Computed values

| Formula | Symmetry | Method | Electron-phonon coupling constant | lab value |
|---|---|---|---|---|
| HfSbSc | P4/nmm, no. 129 | linear response in PBEsol | 0.40 | - |
| CdI2-type rhodium ditelluride | - | linear response in r2SCAN | 0.86 | - |
| BaPdPtZn₂ | I4mm, no. 107 | linear response in PBEsol | 0.28 | - |
| C15 LaPt₂ | Fd3̄m, no. 227 | linear response in r2SCAN | 0.22 | - |
| PtRa₂ | P3̄m1, no. 164 | linear response in PBEsol | 0.13 | - |
| Os₃Re | P6₃/mmc, no. 194 | linear response in PBEsol | 0.35 | - |
| CaCd₂Pd | Cmcm, no. 63 | linear response in PBEsol | 0.33 | - |
| ordered LaIn₀.₂₅Al₀.₇₅ | Amm2, no. 38 | linear response in PBEsol | 0.29 | - |
| NbW2B4 | Immm | linear response in PBEsol | 0.56 | - |
| MgNa₃ | Pm3̄m, no. 221 | linear response in PBEsol | 0.29 | - |
| AuIn₂Na | Cmcm, no. 63 | linear response in PBEsol | 0.38 | - |
| SrCuSn2Ge | I4mm | linear response in PBEsol | 0.34 | - |
| LiN | Immm, no. 71 | linear response in r2SCAN | 0.29 | - |
| H₂PZr₂ | P3̄m1, no. 164 | linear response in PBEsol | 0.36 | - |
| LiMgPtSi | F4̄3m, no. 216 | linear response in PBEsol | 0.52 | - |
| Si₂SrZn | Cmcm, no. 63 | linear response in PBEsol | 0.48 | - |
| Al₂BLaOs₂ | P4/mmm, no. 123 | linear response in PBEsol | 0.21 | - |
| SrHg3 | P63/mmc | linear response in PBEsol | 1.04 | - |
| La₄Lu | Immm, no. 71 | linear response in PBEsol | 1.41 | - |
| RaPdHg | P63/mmc | linear response in PBEsol | 0.28 | - |
| ZnZr₃ | P4/mmm, no. 123 | linear response in PBEsol | 0.79 | - |
| HgNa₂Pb | F4̄3m, no. 216 | linear response in PBEsol | 0.36 | - |
| SrMo2N2 | R-3m | linear response in PBEsol | 0.90 | - |
| ReTc₃ | P6₃/mmc, no. 194 | linear response in PBEsol | 0.86 | - |
| AuLi₂Sn | F4̄3m, no. 216 | linear response in PBEsol | 0.40 | - |
| ordered Zr₀.₅Ti₀.₅N | R3̄m, no. 166 | linear response in PBEsol | 0.70 | - |
| SrRh2As2 | I4/mmm | linear response in PBEsol | 0.65 | - |
| BeTi₂ | I4/mcm, no. 140 | linear response in PBEsol | 0.35 | - |
| Nb₃Zr | Fm3̄m, no. 225 | linear response in PBEsol | 2.39 | Nb0.75Zr0.25 (alloy, bcc, Im-3m): electron–phonon coupling constant = 0.93 (by McMillan's formula) |
| AlBa₂Si₃ | P6̄m2, no. 187 | linear response in PBEsol | 0.89 | - |
| InNi₃S₂Sn | R3̄m, no. 166 | linear response in PBEsol | 0.31 | - |
| SrIrP | P213 | linear response in PBEsol | 0.25 | - |